{"compound": "BaNi9P5", "space_group": "P63/mmc", "system": "(10-13) surface, no spin", "method": "r2SCAN", "surface energy per unit area [J/m²]": 1.4}
{"compound": "AlCu₂Zr₃N", "space_group": "Fd-3m", "system": "(111) slab", "method": "PBEsol", "surface energy per unit area [J/m²]": 2.0}
{"compound": "Al₃Li₂KAsP₃", "space_group": "Imm2", "system": "(013) slab", "method": "r2SCAN+rVV10", "remark": "may be polar", "surface energy per unit area [J/m²]": 0.8}
{"compound": "Te₈S", "space_group": "C2", "system": "(310) slab", "method": "r2SCAN", "surface energy per unit area [J/m²]": 0.1}
{"compound": "ordered LiIn₀.₅Al₀.₅", "space_group": "F-43m", "system": "(331) slab", "method": "r2SCAN", "surface energy per unit area [J/m²]": 0.7}
{"compound": "AuScLi", "space_group": "Cmcm", "system": "(011) slab", "method": "r2SCAN+rVV10", "surface energy per unit area [J/m²]": 1.3}
{"compound": "Ru₂MgO₈", "space_group": "P1", "system": "(010) slab", "method": "r2SCAN+rVV10", "remark": "perhaps lowered by a distortion", "surface energy per unit area [J/m²]": 0.2}
{"compound": "Mo₂WSe₂S₄", "space_group": "P3m1", "system": "(11-20) slab", "method": "r2SCAN+rVV10", "surface energy per unit area [J/m²]": 2.0}
{"compound": "MoNF", "space_group": "P6₃mc", "system": "(0001) slab", "method": "r2SCAN+D4", "surface energy per unit area [J/m²]": 0.2}
{"compound": "Ge₄TeO₁₁", "space_group": "P-1", "system": "(100) slab", "method": "r2SCAN", "surface energy per unit area [J/m²]": 1.1}
{"compound": "Ba2CaMg2As2F4", "space_group": "I4/mmm", "system": "(107) surface", "method": "r2SCAN", "surface energy per unit area [J/m²]": 0.6}
{"compound": "tetragonal scheelite VBiO₄", "space_group": "I4₁/a", "system": "(001) slab", "method": "r2SCAN+D4", "surface energy per unit area [J/m²]": 0.6}
{"compound": "CoFe₃Si₄", "space_group": "P1", "system": "(011) slab", "method": "r2SCAN", "surface energy per unit area [J/m²]": 2.3}
{"compound": "CdRb₂SiTe₄", "space_group": "C2", "system": "(100) slab", "method": "r2SCAN+rVV10", "surface energy per unit area [J/m²]": 0.3}
{"compound": "AlMg₂B₄O", "space_group": "R-3m", "system": "(0001) slab", "method": "r2SCAN", "surface energy per unit area [J/m²]": 1.9}
{"compound": "NiCu5Be7", "space_group": "R3m", "system": "(01-12) surface, no spin", "method": "r2SCAN", "surface energy per unit area [J/m²]": 2.2}